Computed values

| Crystal | Symmetry | Theory | Remark | E_mix (ref. NbRuSi and NbCoSi, both P6̄2m) [meV per atom] |
|---|---|---|---|---|
| Nb3CoRu2Si3 | Amm2 | RPA@PBEsol | doubtful: it includes the strain energy of another functional's geometry | 10.46 |